The surface step with line direction [001] on the (110) plane of Ir (space group Fm3̄m) (obtained from the unreconstructed stepped (210) surface with single-layer steps and 4.1 Å terraces) was studied in LDA on rescaled PBEsol geometries (remark: the same calculation in r2SCAN+rVV10 missed its lab check), where its step formation energy per period equals 391 meV and its step formation energy per length equals 102.3 meV/Å.